## monoclinic EuNiF5 (C2/c, no. 15)
r²SCAN+U results
single-crystal elastic constant C46: -10.2 GPa

## orthorhombic ZrPd3Au4 (Immm, no. 71)
r²SCAN results
shortest Zr–Pd distance: 2.80 angstrom
shortest Pd–Au distance: 2.83 angstrom
smallest gold–gold separation d_min: 2.84 angstrom

## monoclinic CsKTl2Br4 (P2/m, no. 10)
r²SCAN+rVV10 results
CBM effective mass: 0.48 mₑ

## Ti4GaSnN2 (P-6m2)
r²SCAN results
shortest Ti–N distance: 2.09 angstrom
shortest Ti–Ga distance: 2.78 angstrom
shortest Ti–Sn distance: 2.92 angstrom

## Ru3ZnAl4 (P4/mmm)
r²SCAN results
bulk modulus: 184 GPa

## monoclinic Ni8GaSi2 (C2/m, no. 12)
r²SCAN results
L* value: 80
color coordinate a*: 1
b* value: 9
C*: 9

## Sc2Ni15Ir2 (R-3m)
r²SCAN results
magnitude of the Ni spin magnetic moment with spin-orbit coupling: 0.63 Bohr magnetons
magnitude of the Ir spin magnetic moment with spin-orbit coupling: 0.49 Bohr magnetons
net spin magnetic moment including spin–orbit interaction: 9.03 μB per formula unit

## triclinic Zn2FeNpO6 (P-1, no. 2)
r²SCAN+U results
Fe local moment: 3.39 Bohr magnetons
Np local moment: 1.14 Bohr magnetons

## tetragonal Ag2CuGaSe4 (I-4, no. 82)
r²SCAN results
single-crystal elastic constant C16: -0.7 GPa

## FrSr2Ta3O10 (P4/mmm)
r²SCAN shifted to the HSE06 gap results
lowest photon energy with direct absorption coefficient α_dir ≥ 1 μm⁻¹: 4.77 eV
theoretical optical absorption onset relative to E_g: 1.31 eV
lowest photon energy with direct absorption coefficient α_dir ≥ 10 μm⁻¹: 5.59 eV
absorption coefficient at 589 nm from direct transitions: 0.00 per μm
ideal solar cell efficiency for a 0.5 μm thick absorber with direct absorption only: 0.0 %

## orthorhombic BaPdBi2 (Cmmm, no. 65)
r²SCAN+rVV10 results
DOS(E_F) (with SOC): 0.16 per eV per atom

## La6MgSn (P4/mmm)
r²SCAN results
theoretical VBM–CBM gap: 0.0 eV

## monoclinic Mg8Ni2Pd (C2/m, no. 12)
r²SCAN results
average atomic basin volume of magnesium from Bader analysis: 7.4 Å³
average atomic basin volume of nickel from Bader analysis: 42.9 Å³
average atomic basin volume of palladium from Bader analysis: 47.4 Å³

## monoclinic Rb2TiW3O12 (C2, no. 5)
r²SCAN shifted to the HSE06 gap results
long-wavelength limit of the optical refractive index n_∞: 2.09
ε_inf: 4.37
refractive index n (λ = 589 nm): 2.17
Δn (long-wavelength limit): 0.118
Δn at 589 nm: 0.138
Abbe number (ν_d): 20

## orthorhombic Sc2Pt5Zn (Pbam, no. 55)
r²SCAN results
shortest Pt–Zn distance: 2.68 angstrom
shortest Sc–Pt distance: 2.76 angstrom

## orthorhombic CoNi5Ga6 (Immm, no. 71)
r²SCAN results
average QTAIM charge of Co: -0.21 e
average QTAIM charge of Ni: -0.36 e
average QTAIM charge of Ga: 0.33 e

## monoclinic BSeF (P2_1/m, no. 11)
r²SCAN+rVV10 results
average volume per atom: 17 Å³/atom

## orthorhombic Y5NiSb2 (Pnma, no. 62)
r²SCAN+rVV10 results
enthalpy of formation: -0.9 eV per atom

## trigonal TlNi2S3 (P-3m1, no. 164)
r²SCAN results
average atomic basin volume of thallium from Bader analysis: 27.4 Å³
average atomic basin volume of nickel from Bader analysis: 10.7 Å³
average atomic basin volume of sulfur from Bader analysis: 22.4 Å³

## orthorhombic Cs2NaHgCl5 (Cmc2_1, no. 36)
r²SCAN+rVV10 results
theoretical VBM–CBM gap: 3.0 eV

## MnPd3Al4 (P4/mmm)
r²SCAN results
resistivity × MFP, worst axis: 19.8 ×10⁻¹⁶ Ω m²

## monoclinic Ba2CeAg5S6 (C2/m, no. 12)
HSE06 results
theoretical E_g^dir: 2.40 eV

## WNi2Ir2 (C2/m)
r²SCAN results
unscreened plasma frequency: 4.39 eV
root-mean-square Fermi velocity: 2.97 ×10⁵ m/s
electrical resistivity times electron MFP: 8.83 ×10⁻¹⁶ Ω m²
minimum plasma energy ħω_p: 3.96 eV
maximum plasma frequency: 4.88 eV
ρλ along the most favorable axis: 7.75 ×10⁻¹⁶ Ω m²

## LaY2MgN (P4/mmm)
r²SCAN results
resistivity × MFP, worst axis: 22.2 ×10⁻¹⁶ Ω m²